Task: estimate the PBEsol on HSE06 geometries result for Be on Al's site next to Sc on Al's site in wurtzite AlN in P63mc (charge 0, spin 1/2, about C1 symmetry, nucleus: Sc with 4 N at 2.04 to 2.08 Å, part of the defect, 3.78 Å from the atom with the most spin) (remark: not checked against measurements).
Answer: scandium-45 quadrupole coupling constant (QCC) -10.8 MHz

Q: What does hybrid DFT (HSE06) give for Sc on Ga's site next to interstitial F in wurtzite GaN in P63mc (charge 0, spin 1/2, about Cs symmetry, nucleus: Sc with 1 F at 1.94 Å and 4 N at 2.04 to 2.46 Å, part of the defect, 3.12 Å from the atom with the most spin) (remark: not checked against measurements; this charge is never the stable one)?
A: The scandium-45 quadrupole coupling constant (QCC) is -51.4 MHz and the EFG asymmetry (Vxx − Vyy)/Vzz is 0.36.

Task: estimate the PBEsol on HSE06 geometries result for Sc on Si's site in Si2N2O in Cmc21 (charge 0, spin 1/2, about C1 symmetry, nucleus: Sc with 1 O at 1.87 Å and 4 N at 1.98 to 2.86 Å, part of the defect, 2.19 Å from the atom with the most spin) (remark: not checked against measurements).
Answer: scandium-45 quadrupole coupling constant (QCC) -51.2 MHz

Q: What does r²SCAN on HSE06 geometries give for a Sc–vacancy defect pair (Sc_Zr–V_O) in monoclinic zirconium dioxide in P21/c, no. 14 (charge +2, spin 1/2, on the O site with 3 Zr at a mean 2.09 Å, about C1 symmetry, nucleus: Sc with 6 O at 2.04 to 2.17 Å, part of the defect, 2.17 Å from the atom with the most spin) (remark: not checked against measurements; the sign means little, as η is near 1)?
A: The scandium-45 quadrupole coupling constant (QCC) is -30.0 MHz.

Task: estimate the PBEsol on HSE06 geometries result for a B–Sc defect pair (B_Mg–Sc_Mg) in rocksalt magnesium oxide (charge +1, spin 1/2, about Cs symmetry, nucleus: Sc with 6 O at 2.04 to 2.19 Å, part of the defect, 3.45 Å from the atom with the most spin) (remark: not checked against measurements; the sign means little, as η is near 1).
Answer: scandium-45 quadrupole coupling constant (QCC) 10.8 MHz

Q: What does hybrid DFT (HSE06) give for a Sc–Ta defect pair (Sc_Hf–Ta_Hf) in hafnia (HfO2) in Pca21, no. 29 (charge -1, spin 1/2, about C1 symmetry, nucleus: Sc with 7 O at 2.12 to 2.34 Å, part of the defect, 3.67 Å from the atom with the most spin) (remark: not checked against measurements; the electron may be partly the host's own)?
A: The scandium-45 quadrupole coupling constant (QCC) is 10.9 MHz and the EFG asymmetry (Vxx − Vyy)/Vzz is 0.59.

Q: What does DD-PBE0 on HSE06 geometries give for a F–Sc defect pair (F_C–Sc_Si) in 4H-silicon carbide (4H polytype, charge +1, spin 1/2, on the hexagonal site of C and the quasi-cubic site of Si, about Cs symmetry, nucleus: Sc with 4 C at 2.08 to 2.94 Å and 1 F at 2.12 Å, part of the defect, 3.0 Å from the atom with the most spin) (remark: not checked against measurements)?
A: The scandium-45 quadrupole coupling constant (QCC) is -15.8 MHz.